ordered Ge0.5Si0.5O2 in Ima2, lattice fixed to that of SnSiO4 by LDA -> calculated E_g (direct) 2.807 eV
MnN in I-4m2, +0.75% (001) biaxial strain by PBE -> unit-cell parameter a 3.057 Å, lattice parameter c 4.278 Å, mass density 5.727 g/cm3, avg. NN distance r_NN 1.866 Å, minimum first-shell coordination distance d_min of Mn 1.866 Å, longest Mn–neighbour distance in the first coordination sphere 1.866 Å